DFT results

- BaAu4Sn12 [Im-3], (110) surface: r²SCAN surface energy 0.7 J/m²
- LiTi3Rh4 [R-3m], (01-18)-oriented surface: r²SCAN surface energy 1.9 J/m²